Q: What does HISS give for tetragonal Ta₃Tl [P4/mmm] (pressure: 4.5 GPa) (remark: without LO-TO splitting)?
A: The highest zone-center phonon is 198 cm-1.

Task: estimate the DFT-PBEsol result for orthorhombic Pb₃SnSe₄ [Cmmm].
Answer: bulk modulus 54 GPa

Task: estimate the DFT (LDA) result for Ca4N2HI [R-3m] (remark: without LO-TO splitting).
Answer: highest zone-center phonon 744 cm-1

Task: estimate the WC result for B2 CoGa [Pm3̄m] (uniaxial [001] strain of +1%) (remark: doubtful: the average over energy may be far from the value at the Fermi level itself, and can even change the other way).
Answer: density of states within about 0.2 eV of the Fermi level 0.681 states/eV per atom and mean Fermi velocity 2.698 10⁵ m/s

Q: What does optB86b-vdW give for tetragonal ordered ZnGe₀.₅Si₀.₅N₂ [I4̄2m] (uniaxial [001] strain of -3%)?
A: The energy relative to the unstrained cell is 5.938 meV/atom and the uniaxial stress, positive in tension is -5.574 GPa.

Task: estimate the DFT-r2SCAN result for triclinic ordered SrSe₀.₅S₂.₅ [P1] (remark: doubtful).
Answer: mean electronic relative permittivity 5.348 and long-wavelength refractive index (mean over directions) 2.313

Experiment gives unstrained MoIr (Pmma) a band gap of 0 eV (a metal, no gap).
Q: What does DFT-HSE06 give for AuCd-type MoIr (uniaxial [001] strain of -1%)?
A: The computed band gap is 0.0 eV.

Q: What does SCAN+rVV10 give for tetragonal CaMg₂NAs [P4/mmm]?
A: The computed band gap is 0.3 eV.